Computed values

DFT-PBE run on CaTi2O5 (Pmmn), (010) surface, 11.8 Å thin film finished: electron affinity χ = 3.79 eV
DFT-r2SCAN run on Zn2SeS (P3m1), (11-20) surface, 9.7 Å thin film finished: VBM depth below vacuum = 6.12 eV
DFT-PBE run on YMn6Sn4Ge2 (P6/mmm) finished: mean atomic volume = 16.6 Å³/atom
DFT (LDA) run on MnP-type PdSi, (001) surface, 12.2 Å thin film finished: surface energy per unit area = 2.05 J/m^2